Computed values

Y3Ag2Al7 [C2/m], Pb substituting for Al (6-fold site), 1 in 21 by DFT (r2SCAN) → lattice constant a 9.620 Å, lattice constant b 5.553 Å, lattice constant c 9.392 Å, mean distance from the doped site to its 6 nearest neighbours 2.871 Å, change in volume per atom 1.517 %
Ag5 Ga4 Zn2 [#2], neutral missing silver atom (site 2 of 3), 33-atom cell by SOGGA → density of states within about 0.4 eV of the Fermi level 0.281 states/eV per atom
Cu1 Ga3 Ir4 [#69] by r2SCAN-L → calculated band gap 0.00 eV
I6 Rb2 Re1 (111) surface [#225], 6.5 Å film by DFT (PBEsol) (remark: not the ground state) → net magnetic moment 0.33 μB/atom
Ge1 La8 Se7 [#139], phosphorus atom occupying a selenium lattice site (site 2 of 2), 1 in 14 by BEEF-vdW → density of states within about 0.4 eV of the Fermi level 0.622 states/eV per atom
Al4 As1 P3 [#121], titanium atom occupying an aluminum lattice site, 1 in 16 by hybrid DFT (HSE06) (remark: doubtful) → calculated widest gap near the Fermi level 1.595 eV
Nb1 Pd1 Ti2 [#123] by r2SCAN+SOC → density of states within about 0.4 eV of the Fermi level 0.944 states/eV per atom
Al2 Fe3 (100) surface [#43], 8.6 Å film by DFT (PBEsol) (remark: doubtful: the cells may differ in a second way, such as a distortion that only some of them made, so their differences needn't come from the stated change) → density of states within about 0.2 eV of the Fermi level 0.917 states/eV per atom, spin polarisation near the Fermi level -30.30 %, largest spin moment on one atom 2.194 μB
Cu2 Mn1 O5 [#12], neutral copper on the manganese site, 32-atom cell, from the pure elements by DFT (PBEsol) → formation energy 6.19 eV
Mn [P63/mmc] by PBEsol+DMFT → largest lasting moment of a d shell in the paramagnet 0.526 μB, largest instantaneous moment of a d shell 2.093 μB, mass enhancement of the quasiparticles 1.642
Sb1 Y3 [#1], neutral missing yttrium atom (14-fold site), 32-atom cell, Y-rich by DFT (PBEsol) → formation energy 2.21 eV
Co4 Ni1 Pd1 (110) surface [#38], 4.3 Å film by hybrid DFT (HSE06) (remark: doubtful: the cells may be in different spin or electronic states, so their differences needn't come from the stated change) → net magnetic moment 1.57 μB/atom